Computed values

When gaseous AsH(NEtMe)2 (name: bis(ethylmethylamino)arsine) is calculated with ωB97X-D3(BJ), the As-H distance (center to ligand) is 1.523 Å, the As-N distance (center to ligand) is 1.837 Å, the H-As-N angle is 93 degrees and the N-As-N angle is 109 degrees.